Relaxed structures from a DFT study of an O vacancy near the interface of amorphous Hf0.5Zr0.5O2 on amorphous SiO2

They can include metastable forms and reference structures, such as a clean host or a free molecule. Learned potentials proposed many of the starting structures, and made any amorphous part.

A reaction's end (HHf20O149Si35Zr20, charge +1), relaxed in HSE06:
225
Lattice="11 0 0 0 11 0 0 0 24.4819" pbc="T T T"
O 6.994 3.764 0.072
Si 7.91 2.424 0.194
Hf 8.001 7.408 0.158
Zr 3.318 10.713 0.271
O 1.116 3.314 0.571
O 0.839 8.896 0.569
O 6.907 1.33 0.922
Hf 4.293 7.577 0.93
O 9.211 2.859 1.099
Zr 10.543 4.677 1.163
O 6.194 8.043 1.216
H 1.665 0.18 1.353
O 9.04 8.809 1.391
Hf 10.715 10.446 1.422
Zr 7.2 10.131 1.485
O 8.673 5.956 1.582
O 3.876 0.869 1.925
O 3.415 9.308 1.899
O 8.893 0.208 1.955
Zr 2.122 2.079 2.087
O 0.633 5.855 2.324
O 3.4 6.719 2.508
O 0.106 1.268 2.558
O 4.096 3.372 2.568
Hf 5.597 1.97 2.73
O 5.803 10.825 2.94
O 7.335 3 3.021
O 0.177 9.123 2.999
Hf 9.219 1.919 3.092
O 9.771 4.13 3.231
Hf 7.864 4.982 3.258
Hf 1.611 7.62 3.301
O 7.513 9.133 3.296
Zr 9.3 8.245 3.399
O 1.401 3.349 3.479
Zr 3.684 10.457 3.574
Zr 3.997 5.089 3.72
O 5.952 5.516 3.655
O 2.398 0.95 3.918
O 8.205 0.605 4.372
Zr 0.357 4.96 4.386
O 8.322 6.655 4.386
O 10.908 7.093 4.439
O 2.735 8.751 4.522
O 2.179 5.956 4.625
O 5.273 1.681 4.658
Zr 6.682 10.101 4.871
O 10.064 2.325 5.125
Hf 1.178 1.991 5.154
O 9.264 9.072 5.306
O 4.689 10.157 5.253
O 3.878 3.886 5.369
O 7.628 4.415 5.449
O 6.155 8.167 5.5
O 4.477 6.292 5.638
O 0.323 0.165 5.734
Zr 6.541 6.231 5.77
O 1.288 3.903 5.892
Zr 9.238 0.319 6.086
O 10.165 5.292 6.061
Hf 4.133 8.37 6.212
Zr 9.827 7.311 6.266
Hf 4.494 2.231 6.431
Zr 9.052 3.614 6.603
O 2.481 1.651 6.69
Hf 2.773 5.157 6.657
O 7.317 10.651 6.706
O 8.063 6.774 7.129
O 8.437 1.805 7.174
O 0.482 8.012 7.177
Zr 0.869 10.054 7.28
O 2.822 9.713 7.387
O 3.156 7.017 7.511
O 4.915 0.566 7.591
O 5.981 2.885 7.657
O 9.837 10.31 7.795
O 3.48 3.684 7.99
O 5.105 8.723 7.955
O 0.056 3.014 8.079
O 1.279 5.488 8.098
O 5.846 5.758 8.162
Zr 6.805 0.96 8.281
O 8.822 4.247 8.492
Zr 1.863 2.229 8.626
O 0.949 0.425 8.741
Hf 1.685 7.391 8.876
Hf 7.81 6.022 9.03
Hf 4.06 10.324 9.018
Hf 5.141 4 9.331
Zr 10.837 4.605 9.292
O 9.803 6.468 9.346
Hf 4.923 7.354 9.415
O 3.376 1.255 9.587
O 0.439 8.907 9.637
O 6.107 10.43 9.647
O 8.444 1.119 9.7
O 3.204 8.484 9.711
Zr 10.124 10.789 9.788
O 6.949 7.585 9.878
O 3.831 5.766 10.008
O 5.981 2.196 10.13
O 6.918 4.604 10.258
O 1.409 3.528 10.366
O 1.113 6.26 10.571
Hf 7.975 2.871 10.683
O 9.084 9.266 10.73
O 9.844 3.666 10.947
Zr 10.428 7.657 10.996
O 4.009 3.62 11.085
Zr 7.073 9.35 11.08
O 10.875 0.917 11.154
O 3.924 10.564 11.34
O 5.126 8.306 11.361
Hf 4.213 1.648 11.491
Hf 2.617 5.056 11.534
Hf 0.284 2.618 11.982
O 8.985 6.628 12.001
O 7.357 10.885 12.237
Si 4.199 9.283 12.286
O 2.384 1.88 12.43
O 7.874 2.409 12.546
O 0.378 7.866 12.672
O 5.454 1.545 12.997
O 1.016 4.339 13.067
O 3.493 5.887 13.092
O 7.277 8.191 13.08
O 2.946 8.687 13.106
Si 7.014 1.166 13.153
Si 8.41 7.042 13.429
O 5.241 9.716 13.482
O 0.32 1.885 13.843
Si 1.849 1.415 13.928
O 1.983 10.846 14.072
Si 0.077 7.601 14.228
Si 6.177 8.646 14.241
O 7.72 5.856 14.269
O 9.645 4.163 14.386
O 9.475 7.792 14.397
Si 0.241 4.563 14.528
Si 4.323 6.03 14.464
O 5.362 7.294 14.499
Si 2.323 9.346 14.466
O 7.461 0.871 14.673
O 5.062 4.603 14.698
O 0.442 6.14 14.761
O 2.78 2.154 14.996
O 0.989 8.649 15.03
Si 8.398 4.76 15.259
O 7.054 9.351 15.4
O 3.402 9.32 15.665
O 7.211 3.807 15.848
O 3.471 6.292 15.834
O 0.701 3.877 15.913
Si 7.657 10.818 15.86
Si 5.593 3.906 16.067
O 4.927 2.457 16.373
O 9.189 10.883 16.408
Si 3.379 2.002 16.487
O 9.104 5.459 16.529
O 3.082 0.518 17.016
O 0.278 1.448 16.955
O 6.785 0.249 17.137
Si 0.879 2.953 17.221
Si 3.337 9.947 17.151
O 5.057 4.824 17.309
Si 4.191 6.206 17.291
O 2.48 2.924 17.473
Si 9.996 0.669 17.582
O 5.306 7.349 17.553
O 4.724 9.83 17.891
Si 8.913 5.728 18.1
O 2.324 9.083 18.065
Si 6.14 10.376 18.309
O 9.13 1.82 18.357
O 3.076 6.494 18.429
O 7.602 6.563 18.357
O 0.146 3.474 18.577
O 10.173 6.564 18.641
Si 6.414 7.529 18.713
O 6.982 9.046 18.689
O 10.403 10.629 18.761
O 8.706 4.348 18.899
Si 2.569 7.882 19.132
Si 9.678 3.11 19.182
O 5.978 0.314 19.59
O 1.199 7.591 19.87
Si 10.653 7.251 20.006
O 5.86 7.118 20.184
Si 9.889 10.232 20.244
O 3.606 8.378 20.291
O 9.867 8.626 20.352
O 8.415 10.803 20.55
Si 7.009 0.548 20.783
O 9.661 2.867 20.802
O 7.185 2.131 20.93
O 10.442 6.214 21.242
Si 4.678 7.566 21.189
O 10.877 10.887 21.359
Si 8.346 2.877 21.756
O 3.89 6.309 21.84
O 7.827 4.358 22.124
O 6.316 10.985 22.118
O 5.36 8.52 22.337
O 1.02 1.929 22.649
O 5.213 4.269 22.735
Si 0.471 0.394 22.754
Si 10.614 6.652 22.787
O 0.985 7.573 22.769
O 2.622 4.102 22.95
Si 3.883 5.158 22.99
Si 6.098 9.746 23.083
O 1.77 10.338 23.075
O 8.49 2.08 23.184
Si 6.69 4.679 23.236
O 9.387 7.533 23.283
Si 1.908 2.841 23.662
O 6.785 6.21 23.652
Si 1.585 8.738 23.662
O 10.719 5.42 23.844
O 7.443 9.367 23.904
O 3.172 8.599 23.987
O 10.576 0.198 24.058
O 5.213 10.321 24.348
O 2.9 1.759 24.386
O 3.955 5.906 24.414

A reaction's end (HHf20O149Si35Zr20, charge +1), relaxed in HSE06:
225
Lattice="11 0 0 0 11 0 0 0 24.4819" pbc="T T T"
O 5.174 10.209 0.032
O 7.08 3.799 0.093
Hf 7.997 7.415 0.144
Si 7.937 2.419 0.206
Zr 3.099 10.649 0.347
O 1.066 9.118 0.468
O 1.111 3.264 0.556
O 6.897 1.361 0.935
Hf 4.326 7.6 0.904
O 9.257 2.805 1.119
Zr 10.585 4.647 1.163
O 6.237 7.985 1.243
O 9.103 8.83 1.334
Hf 10.664 10.382 1.287
Zr 7.168 10.142 1.473
O 8.688 6.014 1.605
O 8.882 0.238 1.919
O 3.969 0.867 1.915
Zr 2.252 2.074 2.049
O 3.353 9.213 1.96
O 0.658 5.855 2.29
O 3.442 6.703 2.496
O 4.112 3.378 2.567
O 0.113 1.047 2.702
Hf 5.595 1.96 2.726
O 0.209 9.121 2.907
O 7.342 3.028 3.034
O 5.815 10.806 2.966
Hf 9.111 1.947 3.122
O 9.757 4.146 3.218
Hf 7.88 5.041 3.259
Hf 1.688 7.651 3.281
O 7.553 9.134 3.265
H 0.469 0.422 3.358
Zr 9.338 8.243 3.355
O 1.302 3.312 3.458
Zr 3.673 10.477 3.538
Zr 4.025 5.106 3.723
O 5.972 5.534 3.69
O 2.43 1.007 3.947
Zr 0.375 4.988 4.347
O 8.172 0.622 4.357
O 8.355 6.676 4.397
O 10.941 7.123 4.401
O 2.205 5.964 4.597
O 2.694 8.773 4.575
O 5.285 1.692 4.662
Zr 6.682 10.068 4.856
O 10.047 2.323 5.108
Hf 1.2 2.067 5.17
O 4.688 10.143 5.227
O 9.297 9.096 5.26
O 3.864 3.886 5.367
O 7.638 4.433 5.468
O 6.164 8.156 5.5
O 0.328 0.191 5.641
O 4.477 6.292 5.652
Zr 6.546 6.222 5.813
O 1.288 3.953 5.887
O 10.172 5.314 6.02
Zr 9.23 0.339 6.073
Zr 9.836 7.329 6.226
Hf 4.137 8.379 6.213
Hf 4.501 2.235 6.424
Zr 9.078 3.633 6.597
O 2.486 1.668 6.702
Hf 2.783 5.174 6.664
O 7.327 10.655 6.689
O 8.091 6.801 7.134
O 8.438 1.821 7.165
O 0.482 8.046 7.163
Zr 0.898 10.083 7.187
O 2.833 9.72 7.385
O 3.161 7.03 7.524
O 4.92 0.567 7.586
O 5.98 2.889 7.656
O 9.872 10.329 7.751
O 3.478 3.703 7.997
O 5.112 8.732 7.953
O 0.072 3.029 8.06
O 1.267 5.518 8.089
O 5.867 5.769 8.138
Zr 6.81 0.963 8.274
O 8.847 4.274 8.474
Zr 1.865 2.228 8.637
O 0.969 0.415 8.684
Hf 1.672 7.421 8.868
Hf 7.824 6.034 9.031
Hf 4.065 10.33 9.018
Hf 5.149 4 9.331
Zr 10.847 4.619 9.291
O 9.809 6.472 9.376
Hf 4.925 7.363 9.413
O 3.38 1.258 9.585
O 6.111 10.434 9.648
O 8.448 1.111 9.691
O 3.204 8.492 9.71
O 0.429 8.916 9.663
Zr 10.155 10.77 9.756
O 6.948 7.59 9.88
O 3.861 5.765 10.016
O 5.983 2.197 10.128
O 6.933 4.598 10.24
O 1.412 3.543 10.366
O 1.128 6.274 10.567
Hf 7.974 2.855 10.686
O 9.086 9.278 10.732
O 9.839 3.661 10.937
Zr 10.425 7.66 11.017
O 10.917 0.936 11.084
O 4.006 3.619 11.082
Zr 7.078 9.357 11.083
O 3.917 10.566 11.339
O 5.126 8.313 11.36
Hf 4.201 1.65 11.494
Hf 2.623 5.066 11.528
Hf 0.281 2.621 11.975
O 8.968 6.644 12.013
Si 4.191 9.284 12.284
O 7.341 10.885 12.254
O 2.376 1.877 12.432
O 7.87 2.401 12.551
O 0.378 7.836 12.693
O 5.44 1.56 12.996
O 1.001 4.332 13.071
O 3.481 5.887 13.099
O 7.267 8.202 13.101
O 2.938 8.68 13.101
Si 6.995 1.171 13.164
Si 8.396 7.049 13.445
O 5.222 9.721 13.488
O 0.299 1.862 13.823
Si 1.83 1.399 13.922
O 1.961 10.829 14.06
Si 0.069 7.582 14.249
O 7.707 5.859 14.282
Si 6.155 8.652 14.253
O 9.625 4.156 14.383
O 9.468 7.788 14.415
Si 0.223 4.547 14.533
Si 4.31 6.03 14.474
O 5.345 7.296 14.505
Si 2.313 9.334 14.464
O 7.398 0.885 14.695
O 5.047 4.601 14.703
O 0.427 6.121 14.786
O 2.755 2.13 15
O 0.987 8.632 15.041
Si 8.383 4.753 15.263
O 7.013 9.364 15.421
O 3.391 9.315 15.663
O 7.193 3.802 15.85
O 3.458 6.287 15.845
O 0.675 3.839 15.91
Si 7.62 10.83 15.876
Si 5.575 3.897 16.069
O 4.909 2.446 16.366
O 9.169 10.899 16.365
Si 3.362 1.986 16.488
O 9.097 5.439 16.536
O 3.072 0.504 17.027
O 0.267 1.415 16.977
O 6.798 0.253 17.192
Si 0.862 2.927 17.225
Si 3.334 9.933 17.155
O 5.037 4.808 17.316
Si 4.173 6.191 17.305
O 2.463 2.909 17.472
Si 9.955 0.657 17.568
O 5.285 7.333 17.576
O 4.732 9.818 17.871
Si 8.903 5.717 18.104
O 2.332 9.067 18.079
O 9.104 1.82 18.34
Si 6.133 10.361 18.34
O 3.055 6.473 18.443
O 7.586 6.545 18.351
O 0.131 3.457 18.578
O 10.16 6.562 18.64
Si 6.405 7.513 18.726
O 6.978 9.027 18.697
O 10.28 10.58 18.734
O 8.699 4.343 18.915
Si 2.563 7.865 19.149
Si 9.662 3.094 19.18
O 5.929 0.253 19.65
O 1.183 7.593 19.881
Si 10.637 7.242 20.009
O 5.864 7.107 20.202
Si 9.812 10.209 20.238
O 3.598 8.346 20.316
O 9.843 8.606 20.374
O 8.34 10.738 20.626
O 9.642 2.825 20.794
Si 6.94 0.504 20.86
O 7.158 2.088 20.959
O 10.428 6.194 21.238
Si 4.688 7.554 21.216
O 10.838 10.929 21.273
Si 8.335 2.838 21.756
O 3.918 6.283 21.865
O 7.832 4.328 22.108
O 6.219 0.01 22.213
O 5.368 8.517 22.351
Si 0.507 0.388 22.645
O 1.066 1.922 22.585
O 5.237 4.239 22.781
Si 10.598 6.624 22.784
O 0.982 7.523 22.781
O 1.794 10.304 22.867
O 2.641 4.094 22.978
Si 3.91 5.138 23.022
O 8.497 2.062 23.195
Si 6.722 4.671 23.238
Si 6.013 9.754 23.174
O 9.41 7.548 23.286
Si 1.665 8.739 23.514
Si 1.926 2.807 23.646
O 6.819 6.211 23.613
O 10.691 5.391 23.84
O 3.217 8.548 23.906
O 7.417 9.38 23.92
O 10.619 0.202 23.965
O 2.912 1.729 24.371
O 3.997 5.893 24.442
